Calculated properties

4H-SiC [No. 186], vacancy–S complex (Vac_C–S_C), C(h)–C(h) pair, M = 1 μB (q = +1), M = 0 μB (q = 0) by HISS (remark: such values missed their lab check) → emission FWHM at 0 K for electron capture in charge state +1 0.40 eV, full width at half maximum of the emission band at 0 K for hole capture at charge 0 0.39 eV
the reaction TiCpCl3* → TiCl3* + (Cp)* on Al-terminated Al3Ti(110) precovered with 7.1 CH3 per nm², 1.4 nm² cell by optB88-vdW//rev-vdW-DF2 (remark: the same calculation in rev-vdW-DF2 missed its lab check on clean surfaces' barriers; an adsorbed state may be short-lived; the layer has a lower arrangement that the search missed; the program warned about an electronic state; the layer rearranges into a lower form than its reference; the search may have missed a lower arrangement of the layer; the layer is metastable; only an estimate, as no saddle converged) → activation barrier relative to the adsorbed reactant 3.76 eV
GaN, P–Mn complex (P_N–Mn_Ga), charge +1, spin 3/2, about Cs symmetry, nucleus: Ga with 4 N at 1.93 to 1.95 Å, 3.29 Å from the atom with the most spin, mean of 2 alike by PBEsol on HSE06 geometries (remark: the isotropic part lacks core polarization) → isotropic hyperfine parameter a(⁶⁹Ga) 26.3 MHz, b(⁶⁹Ga) (axial hf term, A∥ = a + 2b) 1.79 MHz
2H-MoS2 (P63/mmc) with V on 3.12% of the Mo sites (5.8×10²⁰ cm⁻³), bulk layered crystal, periodic array of neutral dopants, at the undoped r2SCAN+rVV10 lattice, no spin-orbit coupling by TASK on r2SCAN+rVV10 geometries (remark: the same calculation in HSE06 missed its lab check) → m*h,opt 0.828 m_0, unscreened plasma energy ħω_p 0.980 eV
Ru [No. 194], complex of an interstitial N atom and a substitutional P_Ru defect, supercell, N_sites = 96 by PBEsol on rescaled r2SCAN geometries (remark: not checked against measurements; the interaction reaches far, so further shells and periodic images may matter) → maximum binding energy among the configurations examined (attraction positive) 1.026 eV
reaction of the F⁻ anion with Si(OH)₂F–OSiH₃ (model compound for SiO₂) that cleaves the Si–O linkage in water, with 6 extra explicit water molecules and 1 M etchant, via an associative route by ωB97M-V/C-PCM//B3LYP-D4 (remark: this method missed its lab check; the change with temperature is unreliable) → log10 of the pseudo-first-order Eyring rate constant per bond in s⁻¹ at 80 °C and 1 mol/L etchant 3.5
Ni cluster of 2 atoms on the Si(111) surface, each top Si site bearing a single CH₃, most stable structure located, not reacted with the substrate by rev-vdW-DF2 (remark: the same calculation in r2SCAN+rVV10 missed its lab check; an atom lies within the surface; may include a change of the surface itself; the lowest form lies wholly beneath the top layer; a much lower form may have been missed; the program warned about an electronic state; the flat form isn't level) → Eb = (E_slab + n E_atom − E_cluster/slab)/n 4.11 eV
gaseous IrCp(NCMe), name: (acetonitrile)(cyclopentadienyl)iridium by G0W0@ωB97X-D3(BJ)//ωB97X-D3(BJ) (remark: not checked against measurements) → negative of the energy of occupied level 7 relative to vacuum, counted from the highest, degenerate levels grouped 12.1 eV, negative of the energy of occupied level 8 relative to vacuum, counted from the highest, degenerate levels grouped 13.6 eV, negative of the energy of occupied level 9 relative to vacuum, counted from the highest, degenerate levels grouped 14.3 eV, negative of the energy of occupied level 10 relative to vacuum, counted from the highest, degenerate levels grouped 14.4 eV, negative of the energy of occupied level 11 relative to vacuum, counted from the highest, degenerate levels grouped 14.7 eV, negative of the energy of occupied level 12 relative to vacuum, counted from the highest, degenerate levels grouped 14.8 eV
the reaction H2O2* → OOH* + H* on Ir(111) precovered with 7.8 CO per nm², 1.03 nm² cell by rev-vdW-DF2 (remark: this method missed its lab check on clean surfaces' barriers; the layer rearranges into a higher form than its reference, and a lower one may exist; an adsorbed state may be short-lived) → ETS − E(separately adsorbed products) 0.46 eV
bare TiSi₂ (001) substrate (C54 phase), O atom (bonded to C and Si, and to Ti of the surface) of intact adsorbed SiMe3(OMe), coverage 0.64 × 10¹⁴ cm⁻² by PBEsol ΔSCF on r2SCAN+rVV10 geometries (remark: its lab check passed, but had no case like this; the thin slab distorts; the surface is metastable, as it has a lower form; at best metastable, as a reacted form is lower; a bond of the surface opens) → O 1s binding energy (referenced to the Fermi level, calibrated to one measured line) 533.63 eV
the aqueous cleavage of the Si-Si bond of SiH(SiH3)2-SiH3 (a cluster model of silicon) by water, 6 further explicit waters, in pure water, associative path by LC-ωPBE-D3(BJ)/SMD//B3LYP-D4 (remark: this method missed its lab check) → ΔGRC relative to isolated reactants (T = 25 °C) 16.3 kJ/mol, ΔGIM relative to the sum of the isolated reactants (adduct intermediate, T = 25 °C) 110.6 kJ/mol, ΔG‡ measured from the separated reactants at 25 °C (TS2: Si–Si scission and H transfer) 149.5 kJ/mol, relative Gibbs energy of the post-reaction complex (25 °C, separated reactants as zero) -21.3 kJ/mol
amorphous In-Ga-Zn oxide (In:Ga:Zn = 2:3:1), O atom (bonded to 2 In and 1 Ga; 3.71 Å from the defect) at interstitial H (charge +1; as a hydroxyl; nearest metals Ga at 2.4 Å, In at 2.5 Å, Ga at 2.5 Å, Ga at 2.8 Å and Ga at 3.0 Å) by DFT (r2SCAN) (remark: such values missed their lab check; a learned potential made the glass; includes a lasting rearrangement of the glass) → C_Q(¹⁷O) 6.12 MHz, electric field gradient asymmetry parameter 0.59
the gas-phase dissociative electron attachment e⁻ + TeMe(OtBu) → TeMe + OtBu⁻ by PBE0-D3(BJ)//ωB97X-D3(BJ) (remark: not checked against measurements) → 0 K thermochemical threshold energy 0.42 eV
the aqueous cleavage of the Si-N bond of Si(CH3)(NH2)2-NHSiH3 (a cluster model of SiCN) by HF with H3PO4, 3 further explicit waters, etchant at 1 mol/L, its parts already together, associative path by r2SCAN-D4/SMD//B3LYP-D4 (remark: this method missed its lab check; the change with temperature is unreliable; probably overstates the barrier, as another protonated group would leave first; another of the molecules may react from a side branch more easily; ωB97M-V's Si-N barriers are far below those from measured etch rates) → decadic logarithm of the Eyring–Polanyi rate per bond in s⁻¹ at 80 °C with the pre-formed etchant complex at 1 mol dm⁻³ 6.9, decadic logarithm of the Eyring–Polanyi rate per bond in s⁻¹ at 160 °C with the pre-formed etchant complex at 1 mol dm⁻³ 8.0
Ni [No. 225], freestanding 1.73-nm-thick (100)-oriented thin film, number of atomic layers: 10, T: 300 K, transport axis: [011] by RPBE on rescaled PBEsol geometries (remark: not checked against measurements; a lower magnetic state may have been missed) → ballistic electrical conductance per unit transverse length 34.7 G₀/nm, ballistic conductance normalised to cross-sectional area 1.52 ×10¹⁵ S/m², conductance per unit cross section relative to bulk in the ballistic limit 0.869, conductivity ratio σ/σ_bulk assuming equal, constant relaxation times 0.837, relative contribution of the majority spin channel to the total ballistic conductance 33 %
O-doped cubic BN (F-43m) with 3.12% of the N sites substituted (2.7×10²¹ cm⁻³), regularly spaced neutral dopants, constrained to the pristine r2SCAN cell, no SO coupling by HSE06 on r2SCAN geometries (remark: this method missed its lab check) → electron effective mass from the plasma frequency (undoped host, rigid bands, same n) 0.431 m_0, unscreened Drude plasma frequency of the pure host with equivalent rigid-band electron doping 2.92 eV
β-Si3N4 [P63/m], Ta on Si's site by DD-RSH-CAM (remark: spin-orbit coupling matters here, and is left out; less sure for a partly filled d or f shell; a charge may not be stable; the carriers may be the host's own; this method missed its lab check) → ε(-4/-3) − Ev 6.26 eV, Ec − ε(-4/-3) 0.61 eV
ZnS in the cubic F-43m structure with 1.56% of the S atoms replaced by I (4.0×10²⁰ cm⁻³), regularly spaced neutral dopants, constrained to the pristine r2SCAN cell, no SO coupling by DFT (r2SCAN) (remark: the same calculation in HSE06 missed its lab check) → Moss–Burstein shift from rigid-band filling of the pure host to the same electron concentration 0.794 eV, electron effective mass from the plasma frequency (undoped host, rigid bands, same n) 0.360 m_0, unscreened Drude plasma frequency of the pure host with equivalent rigid-band electron doping 1.24 eV
GeAsSe [No. 52], Pt interstitial defect by DD-RSH-CAM (remark: this charge state isn't settled) → minimum Pt–As interatomic distance in charge state +4 2.42 Å, minimum Pt–As interatomic distance in charge state +2 2.38 Å, minimum Pt–As interatomic distance in charge state +1 2.39 Å, minimum Pt–As interatomic distance in charge state 0 2.37 Å, minimum Pt–As interatomic distance in charge state -2 2.37 Å
amorphous In-Zn oxide (In:Zn = 1:3), O atom (bonded to 2 In and 2 Zn; 3.81 Å from the defect) at an O vacancy with one H 2.1 Å away (charge -1; as H on metal; the missing O was bonded to 2 In and 2 Zn; the metals nearest to the vacant site are Zn at 1.7 Å, In at 2.0 Å, Zn at 2.3 Å, In at 2.6 Å and Zn at 2.6 Å) by LAK on r2SCAN geometries (remark: such values missed their lab check; a learned potential made the glass; it may ionize in a larger cell; metals trap two of the electrons, and in HSE06 such forms are almost never as stable as charge +1) → C_Q(¹⁷O) 1.91 MHz
Au [No. 225], vacancy–C complex (Vac_Au–Cᵢ) by DFT (r2SCAN) → Ω_rel (supercell size: 216 sites) 4.3 Å3, minimum interatomic distance between the defect atom and Au 2.07 Å, distance from the C defect atom to the center of the vacant site 2.26 Å, Bader charge on the C point-defect atom -0.42 e
CoCl2(10-14), reaction Co(NMe2)* + Cl* + HNMe2(g) → Co(NMe2)2* + HCl(g) at a top Co atom (originally bonded to 5 Cl), 1.49 nm² cell by HSE06-D3(BJ)//r2SCAN+rVV10 (remark: not checked against measurements) → reaction energy of ligand uptake 0.97 eV
aqueous reaction of HF with Hf(OH)₃-NHHf(OH)₃ (a model cluster for the oxidised surface of hafnium nitride) that breaks the Hf–N bond, 3 additional explicit water molecules, 1 M etchant, pathway in which the metal first binds the incoming group by ωB97M-V/SMD//B3LYP-D4 (remark: this method missed its lab check; the change with temperature is unreliable; the metal has fewer neighbors than in many solids, so may react far more easily than its film; the metal may hold too few waters; ωB97M-V's barriers on metals are below measured ones; forms with a further bridge, which can be much lower, were left out) → Gibbs free energy of activation ΔG‡ at 80 °C for the greatest climb from the reactants or any previously reached minimum 66.7 kJ/mol, log10 of the pseudo-first-order Eyring rate constant per bond in s⁻¹ at 80 °C and 1 mol/L etchant 3.0
amorphous HfO₂ on an amorphous InGa₃Zn₂O₈ substrate, O atom (bonded to 3 Ga at 1.86 to 1.87 Å; 2.9 Å from the defect's centre; 3.3 Å into the amorphous InGa3Zn2O8 from the interface) at an O vacancy with added F (charge +1; 1.1 Å into the amorphous InGa3Zn2O8 from the interface) in a stack by r2SCAN ΔSCF on HSE06 geometries (remark: atoms' shifts narrowly missed their lab check; one small model of the interface; includes a wider rearrangement of the stack) → defect-induced shift in the O 1s binding energy of the same atom 0.81 eV
single Cu atom adsorbed on a pseudomorphic Co bilayer on Rh(111) by transition-state theory on PBEsol (remark: not checked against measurements; the adatom is metastable, as it's lower once it enters or rearranges the surface; a lower route may have been missed; the added element's arrangement is assumed; the prefactor is assumed, and may be tenfold off) → exchange rate per path with a surface atom at 25 °C 1400 s⁻¹, exchange rate per path with a surface atom at 100 °C 99000 s⁻¹, exchange rate per path with a surface atom at 250 °C 1.3e+07 s⁻¹, exchange rate per path with a surface atom at 400 °C 1.9e+08 s⁻¹
bare (111)-oriented aluminum surface, ordered monolayer of the thiol C11H22S (R-SH → RS* + ½ H2, R = undec-10-enyl), molecular coverage 4.15 nm⁻², 2 per periodic cell by rev-vdW-DF2 (remark: not checked against measurements; a thicker slab binds a little more weakly) → reaction energy per molecule relative to the uncoated surface and gas-phase molecules (negative = favorable) -2.04 eV, reaction energy per unit area relative to the uncoated surface and gas-phase molecules (negative = favorable) -8.5 eV/nm²
gas-phase reaction Cu(iPr-amd) → Cu(CH3) + CH3CH(CH3)NC(CH3)NCHCH3, iPr-amd: N,N'-diisopropylacetamidinate by PBE0-D3(BJ) (remark: the same calculation in ωB97M-V missed its lab check on main-group barriers; the saddle lies below the separated products) → entropy change on activation at 298 K and 1 bar, one step -14 J/(mol K)
MgO, Mg-site Pd, overall spin moment 1 μB when the defect charge is +1, 2 μB when it is 0 by hybrid DFT (HSE06) (remark: from an extrapolated curve; such barriers missed their lab check, and real ones can be far lower) → Eb,p (classical, CC diagram, q = 0 before capture) 0.14 eV
Ga vacancy near the interface of an Al₂O₃ layer on an In₀.₅Ga₀.₅As(110) substrate, site 1.0 Å inside In₀.₅Ga₀.₅As from interface 1, where the upper (110) face of In₀.₅Ga₀.₅As meets Al₂O₃, with 3 As and 1 O nearest neighbours by hybrid DFT (HSE06) (remark: one site in one model; one charge is only metastable; the defect moves or rebonds away from this site; includes a wider rearrangement of the stack; not converged with the cell's size; this method missed its lab check) → thermodynamic charge transition level ε(+3/+2) referenced to the In₀.₅Ga₀.₅As valence band maximum -0.17 eV, E_CBM(In₀.₅Ga₀.₅As) − ε(+3/+2) 0.69 eV, thermodynamic charge-state transition energy (+3/+2) measured from the valence band top of amorphous Al₂O₃ 3.93 eV, thermodynamic transition level (+3/+2), energy below the conduction band minimum of amorphous Al₂O₃ 1.51 eV, thermodynamic charge transition level ε(+3/+1) referenced to the In₀.₅Ga₀.₅As valence band maximum -0.23 eV, E_CBM(In₀.₅Ga₀.₅As) − ε(+3/+1) 0.75 eV
Mo₃Si [No. 223], Sᵢ diffusion by RPBE on rescaled r2SCAN geometries (remark: not checked against measurements) → migration energy for three-dimensional diffusion excluding zero-point energy 0.36 eV, activation energy for three-dimensional migration including r2SCAN zero-point energy 0.34 eV
N migration toward the Al/Ru-terminated (110) face of RuAl from just beneath it, most weakly bound atom of a 5.3 atoms/nm² N adlayer (4 per cell), the rest remaining adsorbed, from its most stable site at a depth of 2.15–4.3 Å to its most stable subsurface site within 2.15 Å of the surface by BEEF-vdW + harmonic transition-state theory on rescaled rev-vdW-DF2 geometries and vibrations (remark: not checked against measurements) → log10 of the rate coefficient in 1/s at 200 °C -6.8, log10 of the rate coefficient in 1/s at 300 °C -3.3, log10 of the rate coefficient in 1/s at 400 °C -0.8
amorphous In-Ga oxide (In:Ga = 2:1), O atom (bonded to 3 Ga; 2.38 Å from the defect) at interstitial H (charge -1; as H on metal; nearest metals Ga at 1.8 Å, In at 1.9 Å, Ga at 2.5 Å, Ga at 2.9 Å and Ga at 3.1 Å) by LAK on r2SCAN geometries (remark: such values missed their lab check; a learned potential made the glass; usually not the lowest form at this charge) → C_Q(¹⁷O) 6.78 MHz